Task: estimate the r²SCAN result for the interface between copper and lead.
Answer: interfacial energy 0.447 J m⁻² and W_sep 1.42 J m⁻²

Task: estimate the r²SCAN result for Ni2Si on BeTe(110).
Answer: interface energy 1.71 J m⁻²

Q: What does r²SCAN give for Hf3Si2 on ZnTe(110)?
A: The interface energy is 1.05 J m⁻².

Q: What does r²SCAN give for the GaAs (001)–Mg interface?
A: The interface energy is -0.124 J m⁻².